DFT results

At the GGA-PBEsol level, Cu2GeS3 (copper germanium sulfide) (space group Imm2) shows a Debye temperature from elastic constants of 351.9 K. When Cu2GeS3 (Cc) is measured, the Debye temperature is 254 K (300 K). At the PET-OMat-S (machine-learned potential) level, TaGeSb (space group P4/nmm) shows a frequency of the lowest Γ-point optical mode (negative values denote imaginary frequencies) of 92.69 cm⁻¹.